Computed values

Formula; Symmetry; Method; Remark; Energy of formation [eV/atom]; expt.
monoclinic AgCdGaTe3; #9; HSE06; -; -0.44; -
cubic MoO2; #225; HSE06; -; -1.85; MoO2 (P21/c): formation enthalpy = -142.8 kcal/mol, or -2.064 eV/atom
orthorhombic Au4In3Sb; #25; r²SCAN+D3(BJ)-ATM; -; -0.19; -
TiIrAl2; I-4m2; r²SCAN+SOC; doubtful: it includes the strain energy of another functional's geometry; -0.72; -
CuBi; Pmma; LDA; -; 0.09; -
IrNi2CuAl4; Pmm2; optB88-vdW; doubtful: it includes the strain energy of another functional's geometry; -0.62; -
rhombohedral Hf6Nb6Sn3Si; #148; BEEF-vdW; doubtful: it includes the strain energy of another functional's geometry; -0.20; -
Sr4Mg3Al; P4/mmm; r2SCAN; -; -0.07; -
orthorhombic TaNb2Mo3; #38; r2SCAN; -; -0.10; -
tetragonal VGeO4; #109; PBEsol; -; -2.09; -
orthorhombic YbBr2; #58; r2SCAN; doubtful: two programs disagree under PBEsol; -2.54; -
trigonal CsInBiH; #156; PET-MAD-S 1.6 (machine-learned potential); -; -0.37; -
TlIn2WO3F3; R3; r2SCAN; -; -2.00; -
monoclinic MoWNi4Si6; #6; PET-OMat-S (machine-learned potential); -; -0.40; -
tetragonal CrRh8; #139; r2SCAN; -; -0.03; -
Au4In5Sn3; I-42m; revTPSS; doubtful: it includes the strain energy of another functional's geometry; -0.18; -